Simulation summary

θ-alumina in No. 12, F_{O}–Mg_{Al} center, charge +1, spin 1/2, on the O site with 3 Al at a mean 1.83 Å and the Al site with 6 O at a mean 1.93 Å, about C1 symmetry, nucleus: O with 3 Al at 1.76 to 1.89 Å, 2.95 Å from the atom with the most spin by r²SCAN on HSE06 geometries (remark: HSE06, which gave the structure, may spread the hole too far) → C_Q(¹⁷O) 1.85 MHz, ∫(ρ↑ − ρ↓) dV over the atom's Voronoi cell 0.059 electrons
monoclinic hafnium oxide in No. 14, La_{Hf}–Li_{i} center, charge +1, spin 1/2, about C1 symmetry, nucleus: O with 3 Hf at 2.03 to 2.13 Å, 2.74 Å from the atom with the most spin by PBEsol on HSE06 geometries (remark: the sign means little, as η is near 1) → C_Q(¹⁷O) 0.57 MHz